Simulation summary

ZnCd₅S₂SeTe₃ [No. 8] was studied in PET-OMat-S (machine-learned potential), where its transverse wave speed c_T in a polycrystalline solid equals 1.746 km/s and its Debye temperature Θ_D from the average sound velocity equals 186.5 K.

Within optPBE-vdW, the (010) surface of Ga2SSe2 [Cm] (7.5 Å film) is found to have an EA of 4.00 eV.

TmPtP [No. 187] was studied in DFT-PBEsol, where its magnetic moment per atom equals 0.48 μB/atom.

Within WC, a thin film exposing the (100) face of CaScSe₂ (about 8 Å thick ({110} on the underlying cubic axes)) is found to have a work function φ of 2.63 eV.

Within HSE06+D3(BJ), a phosphorus substitutional on sulfur (next to 3 Hf) in HfTaS₂Se₂ [No. 156] (1 in 8) (remark: doubtful: it includes the strain energy of another functional's geometry) is found to have a substitution energy of 2.46 eV.

Si₂SSe₃ [No. 8] was studied in HSE06+D3(BJ), where its formation energy equals -0.57 eV atom⁻¹.

The (112̄0) surface plane of FrLuS₂ [No. 194] (7.9 Å film) was studied in DFT-r2SCAN, where its E_vac − E_VBM equals 4.28 eV.

Within RPA@PBEsol, V4Co3Ru [Im-3m] (remark: doubtful: it includes the strain energy of another functional's geometry) is found to have a formation energy of -0.13 eV atom⁻¹.